First-principles data

trigonal In3PAs2 (space group P3m1, no. 156) was studied in PET-MAD-S 1.6 (machine-learned potential), where its formation energy from the elements equals -0.4 eV per atom.
Within RPBE+D3, orthorhombic Ga5PAs2Sb2 (space group Imm2, no. 44) (remark: doubtful: it includes the strain energy of another functional's geometry) is found to have a formation energy from the elements of -0.3 eV per atom.
monoclinic ordered Hf0.5Zr0.5N (space group C2/m, no. 12) was studied in DFT (r2SCAN) (remark: doubtful: it includes the strain energy of another functional's geometry), where its formation energy from the elements equals -1.9 eV per atom.
Within DFT (PBEsol), monoclinic In3NP2 (space group Pm, no. 6) is found to have a formation energy from the elements of 0.0 eV per atom.
monoclinic ordered Ga0.375Al0.625As (space group Cm, no. 8) was studied in TPSS (remark: doubtful: it includes the strain energy of another functional's geometry), where its formation energy from the elements equals -0.4 eV per atom.
tetragonal NiRu (space group P4/mmm, no. 123) was studied in SevenNet-l3i5 (machine-learned potential), where its formation energy from the elements equals 0.2 eV per atom.
Within rev-vdW-DF2, an isolated sheet of monoclinic WNbTe4 (space group Cm, no. 8) (number of layers: 1) (remark: doubtful: it includes the strain energy of another functional's geometry) is found to have a formation energy from the elements of -0.1 eV per atom.
An isolated sheet of monoclinic GaIn5Te2Se4 (space group Cm, no. 8) (number of layers: 1) was studied in PET-OMat-S+D3(BJ) (machine-learned potential), where its formation energy from the elements equals -0.3 eV per atom.
Within SevenNet-l3i5 (machine-learned potential), orthorhombic InIrCo3Fe3 (space group Pmmm, no. 47) is found to have a formation energy from the elements of 0.0 eV per atom.
Within r2SCAN+rVV10, trigonal CdBrI (space group P3m1, no. 156) (remark: doubtful: it includes the strain energy of another functional's geometry) is found to have a formation energy from the elements of -1.1 eV per atom.
Within DFT (PBEsol), Cd3SeS2 (space group Imm2) is found to have a formation energy from the elements of -0.6 eV per atom.
orthorhombic Mo2WSi6 (space group C222, no. 21) was studied in PET-OMat-S+D3(BJ) (machine-learned potential), where its formation energy from the elements equals -0.5 eV per atom.
monoclinic Sn2Pb4S4TeSe (space group C2, no. 5) was studied in LAK, where its formation energy from the elements equals -0.6 eV per atom.
Within DFT (LDA), a sheet of ScSbSe2Te (space group R3m) (1 layer) is found to have a formation energy from the elements of -0.9 eV per atom.
Within DFT (PBE), rhombohedral AlYLa2O6 (space group R-3, no. 148) is found to have a formation energy from the elements of -3.3 eV per atom.
Al8Sb3As3Bi2 (space group Fmm2) was studied in PET-OMAD-S (machine-learned potential), where its formation energy from the elements equals -0.1 eV per atom.
Within r2SCAN+rVV10, Mg4ZnCd2O7 (space group Cm) is found to have a formation energy from the elements of -2.3 eV per atom.
Within SCAN, trigonal Sn2GeSeTe2 (space group P3m1, no. 156) (remark: doubtful: it includes the strain energy of another functional's geometry) is found to have a formation energy from the elements of -0.2 eV per atom.
Within PET-MAD-S 1.6+D3(BJ) (machine-learned potential), trigonal Ca2PbF6 (space group P-3m1, no. 164) is found to have a formation energy from the elements of -3.7 eV per atom.
Within DFT (PBEsol), monoclinic NiPdSi2 (space group P2_1/m, no. 11) is found to have a formation energy from the elements of -0.6 eV per atom.
Within DFT (LDA), trigonal In8Te2Se3S3 (space group P3m1, no. 156) is found to have a formation energy from the elements of -0.5 eV per atom.
Within PET-OMat-S (machine-learned potential), rhombohedral ordered ZnS0.8Se0.2 (space group R3m, no. 160) is found to have a formation energy from the elements of -0.8 eV per atom.
Within DFT (PBEsol), rhombohedral GaIn3SbP3 (space group R3m, no. 160) is found to have a formation energy from the elements of -0.2 eV per atom.
Within rev-vdW-DF2, monoclinic TaHfS2Te2 (space group P2/m, no. 10) is found to have a formation energy from the elements of -1.0 eV per atom.